Calculated properties

## monoclinic molybdenum bromide MoBr4 (space group C2/m, monoclinic), +1.6% uniaxial strain along [001], other dimensions held
r2SCAN+rVV10 results
largest local spin magnetic moment μ_spin: 0.830 μB

## trigonal lead tin selenide Pb5SnSe6 (space group P-3m1, trigonal), +2% uniaxial strain along [0001]
DFT (PBEsol) results
mean atomic volume: 28.1 Å3/atom